Calculations on atomic O adsorbed on Ru(10-15) precovered with 1.2 dmbd per nm² (1.69 nm² cell, dmbd: 2,3-dimethylbutadiene) with optB88-vdW//rev-vdW-DF2 (remark: the same calculation in rev-vdW-DF2 missed its lab check on clean surfaces; the clean surface's cell may differ in width) yield a ΔE_ads relative to the clean surface (positive = weaker adsorption) of -0.09 eV.
Calculations on Zn(C2H5)2 on Mo(110) in the presence of preadsorbed Cp (2.3 × 10¹⁴ cm⁻²) (slab cell with a surface area of 1.75 nm²) with r²SCAN+rVV10//rev-vdW-DF2 (remark: the same calculation in rev-vdW-DF2 missed its lab check on clean surfaces; an adsorbed state may be short-lived; it may split as it lands; the clean surface's cell may differ in width) yield a ΔE_ads relative to the clean surface (positive = weaker adsorption) of 0.21 eV.
Calculations on RhH(PF3)4 adsorbed on the Rh(111) surface precovered with 5.7 × 10^14 CO/cm² (slab cell with a surface area of 1.57 nm²) with RPBE//rev-vdW-DF2 (remark: the same calculation in rev-vdW-DF2 missed its lab check on clean surfaces; it binds differently on the clean surface) yield a ΔE_ads relative to the clean surface (positive = weaker adsorption) of 0.79 eV.